DFT results

Q: What does RPBE//rev-vdW-DF2 give for Al(CH3)3 adsorbed on Cu(111) (remark: the same calculation in rev-vdW-DF2 missed its lab check)?
A: The E_ad (negative = bound) is 0.27 eV and the reaction energy of formation from solid aluminum, gaseous CH4 and gaseous H2 is 2.37 eV.

Task: estimate the r2SCAN+rVV10 result for TaF5 adsorbed on α-quartz SiO2(0001) with 9.7 geminal silanols per nm² (coverage 0.70 per nm², intact) (remark: this method missed its lab check; counts from the monomer, though the vapour can be largely dimers).
Answer: energy of adsorption, negative when adsorption is favorable -1.25 eV

Task: estimate the RPBE-D3//r2SCAN+rVV10 result for SiF2 adsorbed on hydroxylated m-ZrO2(-111), 4.5 bridging OH nm⁻² (molecular adsorbate, areal density 0.75 nm⁻²) (remark: not checked against measurements; a bond of the surface opens).
Answer: energy of adsorption, negative when adsorption is favorable -1.53 eV

Q: What does RPA+rSE@PBEsol//r2SCAN+rVV10 give for pyridine adsorbed on bare Si(100), with buckled dimers (p(2×2)) (molecular adsorbate, areal density 0.85 nm⁻²) (remark: the same calculation in CCSD(T)-corrected RPA+rSE missed its lab check)?
A: The energy of adsorption, negative when adsorption is favorable is -1.89 eV.

Task: estimate the RPBE-D3//r2SCAN+rVV10 result for adsorbed HfCl4 on amorphous HfO2 at an OH coverage of 6.7 groups per nm² (molecular adsorbate, areal density 0.84 nm⁻²) (remark: not checked against measurements; one small patch, and a learned potential made the glass).
Answer: energy of adsorption, negative when adsorption is favorable -2.17 eV

Q: What does HSE06-D3//r2SCAN+rVV10 give for PhSH adsorbed on β-Si3N4(0001) with 6.0 NH2 and 6.0 NH per nm² (molecular adsorbate, areal density 0.67 nm⁻²) (remark: not checked against measurements)?
A: The energy of adsorption, negative when adsorption is favorable is -0.64 eV.

Q: What does rev-vdW-DF2 give for Mo(110) with adsorbed MoOF3 (remark: this method missed its lab check)?
A: The E_ad (negative = bound) is -4.23 eV and the energy of formation from Mo(s), HF(g), H2O(g) and H2(g) is -4.16 eV.

Q: What does RPBE//rev-vdW-DF2 give for Rh(111) with adsorbed (CH3)2NNH2 (remark: the same calculation in rev-vdW-DF2 missed its lab check)?
A: The E_ad (negative = bound) is -0.36 eV and the E_f [CH4(g)/NH3(g)/H2(g) reference] is 3.55 eV.

Task: estimate the rev-vdW-DF2 result for Ru(0001) with adsorbed CF2CO (remark: this method missed its lab check).
Answer: E_ad (negative = bound) -3.28 eV and energy of formation from H2O(g), CH4(g), HF(g) and H2(g) 3.41 eV

Task: estimate the ωB97M-V//r2SCAN+rVV10 result for PH3 adsorbed on amorphous Al2O3 with 7.2 F per nm² (coverage 0.90 per nm², intact) (remark: not checked against measurements; one small patch, and a learned potential made the glass; the surface is metastable, as it has a lower form).
Answer: energy of adsorption, negative when adsorption is favorable -0.82 eV

Task: estimate the rev-vdW-DF2 result for Ni(111) with adsorbed CH3CH(CH3)OH (remark: this method missed its lab check).
Answer: E_ad (negative = bound) -0.72 eV and E_f [CH4(g)/H2O(g)/H2(g) reference] 1.41 eV

Q: What does optB88-vdW//rev-vdW-DF2 give for CH3CN adsorbed on Al/Co-terminated CoAl(110) (remark: the same calculation in rev-vdW-DF2 missed its lab check)?
A: The E_ad (negative = bound) is -2.06 eV and the E_f [CH4(g)/NH3(g)/H2(g) reference] is 1.23 eV.

Task: estimate the rev-vdW-DF2//r2SCAN+rVV10 result for the NH2/Cu2O(111) adsorption system with a bare substrate (molecular adsorbate, areal density 0.81 nm⁻²) (remark: not checked against measurements; distant slab atoms move, so it may depend on the cell's size; the surface is metastable, as it has a lower form).
Answer: energy of adsorption, negative when adsorption is favorable -2.78 eV

Task: estimate the r2SCAN+rVV10 result for the Si2H6/NiAl(110) adsorption system with a bare substrate (molecular adsorbate, areal density 1.08 nm⁻²) (remark: this method missed its lab check; partly dissociated, with a bond stretched by over 18%).
Answer: energy of adsorption, negative when adsorption is favorable -2.30 eV

Q: What does rev-vdW-DF2 give for OH on clean W(110) (molecular adsorbate, areal density 0.88 nm⁻²) (remark: the same calculation in r2SCAN+rVV10 missed its lab check)?
A: The energy of adsorption, negative when adsorption is favorable is -4.40 eV.

Q: What does r2SCAN+rVV10 give for NiCp2 adsorbed on bare NiSi(010), in the setting Pnma, whose b is the shortest axis (molecular adsorbate, areal density 0.89 nm⁻²) (remark: not checked against measurements; partly dissociated, with a bond stretched by over 18%; the thin slab distorts; the surface is metastable, as it has a lower form)?
A: The energy of adsorption, negative when adsorption is favorable is -2.11 eV.

Task: estimate the RPA@PBEsol//r2SCAN+rVV10 result for the NH2/TiN(100) adsorption system with a bare substrate (molecular adsorbate, areal density 0.86 nm⁻²) (remark: not checked against measurements).
Answer: energy of adsorption, negative when adsorption is favorable -2.66 eV

Q: What does rev-vdW-DF2//r2SCAN+rVV10 give for HF on the fluorinated (111) surface of bixbyite In2O3 carrying 3.4 bridging F atoms per nm² (molecular adsorbate, areal density 0.56 nm⁻²) (remark: not checked against measurements; partly dissociated, with a bond stretched by over 18%; at best metastable, as a reacted form is lower in r2SCAN+rVV10; a bond of the surface opens)?
A: The energy of adsorption, negative when adsorption is favorable is -0.93 eV.

Task: estimate the RPBE-D3//r2SCAN+rVV10 result for NbCl5 on clean Ge(100)-p(2×2) with buckled dimers (molecular adsorbate, areal density 0.78 nm⁻²) (remark: the same calculation in r2SCAN+rVV10 missed its lab check; partly dissociated, with a bond stretched by over 18%).
Answer: energy of adsorption, negative when adsorption is favorable -1.54 eV

Q: What does ωB97M-V//r2SCAN+rVV10 give for RuO4 adsorbed on fluorinated wurtzite ZnO(10-10), with 11.9 F per nm² (coverage 0.75 per nm², intact) (remark: not checked against measurements; the surface is metastable, as it has a lower form)?
A: The energy of adsorption, negative when adsorption is favorable is -0.39 eV.

Task: estimate the RPBE-D3//r2SCAN+rVV10 result for HfF4 adsorbed on 4H-SiC(0001), with one OH on each top Si atom (coverage 1.02 per nm², intact) (remark: not checked against measurements; an idealized termination).
Answer: energy of adsorption, negative when adsorption is favorable -1.10 eV

Task: estimate the rev-vdW-DF2//r2SCAN+rVV10 result for adsorption of HCl on fluorinated anatase TiO2(101) bearing 5.2 terminal and 5.2 bridging F per nm² (molecular adsorbate, areal density 0.86 nm⁻²) (remark: not checked against measurements).
Answer: energy of adsorption, negative when adsorption is favorable -0.17 eV